First-principles data

Task: estimate the r²SCAN+D3(BJ) result for N substituting for S (site 6 of 10) in ZrTi2Sn2S10 in P3m1 (1 in 30).
Answer: lattice constant a 3.561 Å, lattice constant c 29.01 Å, mean distance from the doped site to its 3 nearest neighbours 2.172 Å and change in volume per atom -0.957 %